Simulation summary

* CaLaCrTiO<sub>6</sub> (space group Pc): r2SCAN+SOC Cr orbital moment for magnetization along [1 0 −0.16] -0.023 μ_B
* paraelectric SbSI (space group Pnma): HSE06+SOC thermoelectric power of the undoped crystal at 900 K with density-of-states scattering -973 uV/K
* MgFeAl<sub>9</sub> (space group P6<sub>3</sub>/mmc): r2SCAN meta-GGA (remark: The state that began with all its spins parallel has lost its moments, and lies 6.2 meV per spin above this order in r2SCAN, which is far less than parallel spins do in the model. So its spins don't follow the model, and none of these values can be relied on) Néel temperature 194 K, mean-field estimate of the ordering temperature 216 K, Weiss temperature -69 K, magnon bandwidth 263 meV, maximum magnon velocity v<sub>max</sub> 150 km s⁻¹
* FeNi6Rh (space group P4/mmm): r2SCAN+SOC orbital magnetic moment of iron with spins along c 0.051 μ_B, orbital magnetic moment of rhodium with spins along c 0.081 μ_B, m<sub>orb</sub>(Fe) for M ∥ a 0.058 μ_B, m<sub>orb</sub>(Rh) for M ∥ a 0.104 μ_B
* Ruddlesden-Popper Ba<sub>2</sub>SnO<sub>4</sub>, Sn self-interstitial (Sn<sub>i</sub>), defect formation energy minimized over growth conditions: r2SCAN with HSE06 band edges formation energy in the +4 charge state with the Fermi level at the valence band maximum -3.94 eV, formation energy in the +3 charge state with the Fermi level at the valence band maximum -1.42 eV, formation energy in the +2 charge state with the Fermi level at the valence band maximum -0.13 eV
* ULa3K4Te8 (space group No. 166): r2SCAN+rVV10 shifted to the HSE06 gap computed energy difference ΔE (absorption onset minus band gap) 0.05 eV, E<sub>onset</sub> (direct absorption, α = 10/μm) 3.43 eV, direct optical absorption coefficient α at λ = 589 nm 2.3 per μm, ideal solar cell efficiency for a 0.5 μm thick absorber with direct absorption only 27.0 %
* Ti<sub>5</sub>Mn<sub>4</sub>Ag (space group P4/mmm): r2SCAN meta-GGA magnon bandwidth 402 meV
* Pn-3m Cu2O(110) on Fddd Sc2Te3(001): r2SCAN+rVV10 work of separation W<sub>sep</sub> 1.11 J/m2, potential step due to the interface dipole 0.25 eV